Computed values

PET-OMat-S (machine-learned potential) run on ZrAu4 [I4/m, #87] finished: lowest optical phonon at the zone centre (negative if imaginary) = 72.16 cm⁻¹
PET-OMAD-S (machine-learned potential) run on Hg2CuSbS4 [I-42m, #121] finished: lowest optical phonon at the zone centre (negative if imaginary) = -57.94 cm⁻¹
DFT-PBEsol run on In4AlGaP2As4 [Cm], +0.75% biaxial strain in the (001) plane finished: lowest optical phonon at the zone centre (negative if imaginary) = 41.99 cm⁻¹
DFT (r2SCAN) run on Rb3OI [Pm-3m, #221] finished: lowest optical phonon at the zone centre (negative if imaginary) = 43.54 cm⁻¹
BEEF-vdW run on CuAgIn2Se2Te2 [P1, #1], shear strain of +2.25% between the [010] and [100] directions finished: lowest optical phonon at the zone centre (negative if imaginary) = 35.21 cm⁻¹
DFT (LDA) run on solid hydrogen peroxide (HO) [P41212], at 8 GPa finished: lowest optical phonon at the zone centre (negative if imaginary) = 143.6 cm⁻¹
r2SCAN+D3(BJ) run on HfZr3F8 [R3m] finished: lowest optical phonon at the zone centre (negative if imaginary) = 138.6 cm⁻¹
DFT-PBEsol run on titanium orthosilicate [F-43m, #216], under biaxial strain of -1.5% in the (001) plane finished: lowest optical phonon at the zone centre (negative if imaginary) = -58.86 cm⁻¹